We ran r2SCAN+rVV10 on the band of the bend of OH bonded to Si (the lower in wavenumber of 2 such; one mode per cell) at the reacting site before the step O-Ru(C5H5)* + H2O + H2O → O-Ru(OH)* + CpH + H2O (earlier: RuCp2 binds at O-H and loses Cp as CpH) on OH-terminated α-cristobalite SiO2(101) with 4.9 single Si-OH groups per nm² (A_cell = 1.6 nm²) (remark: such values missed their lab check in r2SCAN+rVV10) and found that its harmonic vibrational frequency is 989 cm^-1.